the aqueous cleavage of the Si-O bond of Si(OH)2-O in the ring Si(OH)2O(SiH2O) (a cluster model of strained SiO2) by two HF, 3 further explicit waters, etchant at 1 mol/L, its parts already together, an alternative to the lowest path found, associative path
functional: LC-ωPBE-D3(BJ)/SMD//B3LYP-D4
remark: this method missed its lab check
free energy of activation ΔG_act (25 °C, max. rise from reactants or any prior minimum): 41.5 kJ/mol

breaking of the Si-O bond in a cluster model of SiO2, Si(OH)2F-OSi(OH)3, on reaction with F⁻ in the aqueous phase, plus 2 explicit H2O, etchant conc. 1 M, proceeding associatively
functional: PBE0-D3(BJ)/SMD//B3LYP-D4
remark: this method missed its lab check
free energy of activation ΔG_act (25 °C, max. rise from reactants or any prior minimum): 64.6 kJ/mol
log10 of the reaction rate per bond in 1/s from the Eyring equation at 25 °C with 1 M etchant: 1.5

aqueous-phase scission of the titanium–oxygen bond in Ti(OH)2F-OTi(OH)3 (a molecular model for TiO2) by HCl, alternative to the lowest reaction path found, bond from metal to entering group formed first, 3 extra explicit waters, c(etchant) = 1 mol/L, etchant fragments already together
functional: ωB97M-V/C-PCM//B3LYP-D4
remark: this method missed its lab check; the metal has fewer neighbors than in many solids, so may react far more easily than its film; the metal may hold too few waters; ωB97M-V's barriers on metals are below measured ones; forms with a further bridge, which can be much lower, were left out
free energy of activation ΔG_act (25 °C, max. rise from reactants or any prior minimum): 50.8 kJ/mol

aqueous-phase reaction of F⁻ with Si(OH)3-SiH(SiH3)2 (Si cluster model) that breaks the Si-Si bond, plus 3 explicit H2O, etchant conc. 1 M, proceeding associatively
functional: PBE0-D3(BJ)/SMD//B3LYP-D4
remark: this method missed its lab check
free energy of activation ΔG_act (25 °C, max. rise from reactants or any prior minimum): 44.3 kJ/mol
log10 of the reaction rate per bond in 1/s from the Eyring equation at 25 °C with 1 M etchant: 5.0

Ge(GeH3)3-GeH3 as a germanium cluster model, Ge-Ge bond oxidized by H2O2(aq) with HCl(aq), 3 more explicit waters, c(etchant) = 1 mol/L, etchant preassembled, oxidation in one step
functional: LC-ωPBE-D3(BJ)/SMD//B3LYP-D4
remark: this method missed its lab check; ωB97M-V's barriers for Ge and SiGe are far above those from measured etch rates
free energy of activation ΔG_act (25 °C, max. rise from reactants or any prior minimum): 172.5 kJ/mol
log10 k (Eyring, per bond, k in s⁻¹, 25 °C, 1 M preassociated etchant): -17.4

aqueous TaO(OH)2-OTaO(OH)2 + OH⁻ reaction (Ta–O cleavage, Ta2O5 cluster model), 1 M etchant, +2 explicit H2O, hydrolytic cleavage
functional: ωB97M-V/C-PCM//B3LYP-D4
remark: this method missed its lab check; rough, as its top isn't a saddle; the metal has fewer neighbors than in many solids, so may react far more easily than its film; the metal may hold too few waters; ωB97M-V's barriers on metals are below measured ones; forms with a further bridge, which can be much lower, were left out
free energy of activation ΔG_act (25 °C, max. rise from reactants or any prior minimum): 65.3 kJ/mol
log10 of the reaction rate per bond in 1/s from the Eyring equation at 25 °C with 1 M etchant: 1.3

aqueous Si(OH)3-OSiH3 + HF2⁻ reaction (Si–O cleavage, SiO2 cluster model), plus 6 explicit H2O, etchant conc. 1 M, proceeding associatively
functional: ωB97M-V/SMD//B3LYP-D4
remark: this method missed its lab check
free energy of activation ΔG_act (25 °C, max. rise from reactants or any prior minimum): 56.1 kJ/mol
log10 of the reaction rate per bond in 1/s from the Eyring equation at 25 °C with 1 M etchant: 3.0
log_10 of the second-order transition-state theory rate constant per bond in M⁻¹ s⁻¹ (25 °C, dilute limit): 3.0

Si–O scission by 2 HF(aq) in the Si(OSiH3)(OH)F-OSiH3 cluster representing SiO2, explicit solvation by 3 extra waters, 1 molar etchant in preassociated form, associative channel, distinct from the lowest channel identified
functional: ωB97M-V/SMD//B3LYP-D4
remark: this method missed its lab check
free energy of activation ΔG_act (25 °C, max. rise from reactants or any prior minimum): 48.1 kJ/mol

Ge–Sn bond oxidation by peracetic acid in water (Ge(OH)3–SnH3 cluster model of GeSn), alternative path (not the lowest found) via multi-step oxidation, 3 extra explicit waters, 1 M etchant
functional: ωB97M-V/C-PCM//B3LYP-D4
remark: this method missed its lab check
free energy of activation ΔG_act (25 °C, max. rise from reactants or any prior minimum): 89.4 kJ/mol

the aqueous oxidation of the Al-As bond of AlCl2(H2O)-AsH2 (a cluster model of AlAs) by H2O2, 3 further explicit waters, etchant at 1 mol/L, an alternative to the lowest path found, multistep oxidation
functional: ωB97M-V/SMD//B3LYP-D4
remark: this method missed its lab check; the metal has fewer neighbors than in many solids, so may react far more easily than its film; the metal may hold too few waters; ωB97M-V's barriers on metals are below measured ones
free energy of activation ΔG_act (25 °C, max. rise from reactants or any prior minimum): 49.1 kJ/mol

the aqueous cleavage of the Si-O bond of Si(NH2)(OH)2-OSiH3 (a cluster model of silicon oxynitride) by HF with HCl, 3 further explicit waters, etchant at 1 mol/L, its parts already together, an alternative to the lowest path found, associative path
functional: ωB97M-V/C-PCM//B3LYP-D4
remark: this method missed its lab check; rough, as a constrained structure stands in for a saddle
free energy of activation ΔG_act (25 °C, max. rise from reactants or any prior minimum): 39.2 kJ/mol

the aqueous cleavage of the Zr-O bond of Zr(OSiH3)2(OH)-OSiH3 (a cluster model of a silicate of Zr) by HF, 3 further explicit waters, etchant at 1 mol/L, a path on which the metal first binds the new group
functional: LC-ωPBE-D3(BJ)/SMD//B3LYP-D4
remark: this method missed its lab check; the metal has fewer neighbors than in many solids, so may react far more easily than its film; the metal may hold too few waters; ωB97M-V's barriers on metals are below measured ones; forms with a further bridge, which can be much lower, were left out
free energy of activation ΔG_act (25 °C, max. rise from reactants or any prior minimum): 53.9 kJ/mol
log10 of the reaction rate per bond in 1/s from the Eyring equation at 25 °C with 1 M etchant: 3.4

aqueous-phase oxidation of Al(OH)2(H2O)-AsH2 (a model cluster for AlAs) with Br2 at the Al-As bond, 3 additional explicit water molecules, 1 M etchant, stepwise oxidation
functional: ωB97M-V/SMD//B3LYP-D4
remark: this method missed its lab check; rough, as its top isn't a saddle; the metal has fewer neighbors than in many solids, so may react far more easily than its film; the metal may hold too few waters; ωB97M-V's barriers on metals are below measured ones
free energy of activation ΔG_act (25 °C, max. rise from reactants or any prior minimum): 4.7 kJ/mol
log10 of the reaction rate per bond in 1/s from the Eyring equation at 25 °C with 1 M etchant: 12.0

the aqueous oxidation of the Si-Si bond of SiH(OSiH3)2-SiH3 (a cluster model of silicon's native oxide) by H2SO5, 3 further explicit waters, etchant at 1 mol/L, its parts already together, one-step oxidation
functional: r2SCAN-D4/SMD//B3LYP-D4
remark: this method missed its lab check
free energy of activation ΔG_act (25 °C, max. rise from reactants or any prior minimum): 82.4 kJ/mol
log10 k (Eyring, per bond, k in s⁻¹, 25 °C, 1 M preassociated etchant): -1.6

H2SO5-driven aqueous oxidation of the Si-C bond of the cluster Si(OH)2F-CH2SiH3, modelling SiC or SiCO, 3 more explicit waters, c(etchant) = 1 mol/L, etchant preassembled, oxidation in multiple steps
functional: ωB97M-V/SMD//B3LYP-D4
remark: this method missed its lab check; probably too high, as this functional overestimates saddles with a long O-O bond
free energy of activation ΔG_act (25 °C, max. rise from reactants or any prior minimum): 141.0 kJ/mol
log10 k (Eyring, per bond, k in s⁻¹, 25 °C, 1 M preassociated etchant): -11.9

the aqueous cleavage of the Al-N bond of AlF2(H2O)-NHAl(OH)2(H2O) (a cluster model of AlN) by HCl, 3 further explicit waters, etchant at 1 mol/L, its parts already together, a path on which the metal first binds the new group
functional: ωB97M-V/SMD//B3LYP-D4
remark: this method missed its lab check; the metal has fewer neighbors than in many solids, so may react far more easily than its film; the metal may hold too few waters; ωB97M-V's barriers on metals are below measured ones; forms with a further bridge, which can be much lower, were left out
free energy of activation ΔG_act (25 °C, max. rise from reactants or any prior minimum): 73.4 kJ/mol
log10 k (Eyring, per bond, k in s⁻¹, 25 °C, 1 M preassociated etchant): -0.1